With r2SCAN, we obtain for an O atom (bonded to 3 In and 1 Ga; 3.65 Å from the defect) at an O vacancy (charge 0; the missing O was bonded to 1 In and 3 Zn; nearest metals In at 1.6 Å, Zn at 1.8 Å, Zn at 2.2 Å, Zn at 2.6 Å and In at 3.2 Å) in amorphous InGaZnO4 (a-InGaZnO4) (remark: not checked against measurements; a learned potential made the glass; with the core hole its sign may differ) an initial-state O 1s core-level binding energy shift relative to the O average in the defect-free film of -0.20 eV and an initial-state O 1s core-level shift (CLS) from the same atom's binding energy in the pristine structure of -0.07 eV.